DFT results

Calculations on hexagonal As2 Fe1 Zr2 [P63/mmc, No. 194] with HSE06 (remark: doubtful: it includes the strain energy of another functional's geometry) yield a ΔHf of -0.76 eV/atom. Calculations on hexagonal Al2 Ga6 Y1 [P6/mmm, No. 191] with GGA-PBEsol yield a ΔHf of -0.14 eV/atom. Calculations on orthorhombic Ga4 In1 P4 Sb1 [Imm2, No. 44] with PBEsol+D3(BJ) (remark: doubtful: it includes the strain energy of another functional's geometry) yield a ΔHf of -0.21 eV/atom. Calculations on trigonal Al4 As3 Bi3 In2 [P3m1, No. 156] with r²SCAN yield a ΔHf of -0.19 eV/atom. With GGA-PBEsol, we obtain for Sc2Cu [I4/mmm] a ΔHf of -0.13 eV/atom. Calculations on monoclinic K4 Ni1 Pd1 S4 [C2/m, No. 12] with GGA-PBEsol yield a ΔHf of -0.92 eV/atom. Calculations on tetragonal B1 Ni2 Rh4 Ti2 [I4/mmm, No. 139] with RPA@r²SCAN (remark: doubtful: it includes the strain energy of another functional's geometry) yield a ΔHf of -0.61 eV/atom. With PET-OMat-S (machine-learned potential), we obtain for tetragonal Cd1 Pd4 Sb3 Sr2 [P-4m2, No. 115] a ΔHf of -0.74 eV/atom. Calculations on orthorhombic Fe1 Ni3 [Pmmm, No. 47] with LDA yield a ΔHf of -0.03 eV/atom. Calculations on tetragonal Hf3 O8 V1 [P-4m2, No. 115] with r²SCAN yield a ΔHf of -3.48 eV/atom. Calculations on Ru4PtGa5 [P4/mmm] with HSE06 yield a ΔHf of -0.55 eV/atom. With mBEEF, we obtain for Ti2PtNi [P21/m] (remark: doubtful: it includes the strain energy of another functional's geometry) a ΔHf of -0.76 eV/atom.